orthorhombic ScTe2 in #71 was studied in HSE06 with spin-orbit coupling, where its decrease in the HSE06 bandgap on including SOC equals 0.00 eV.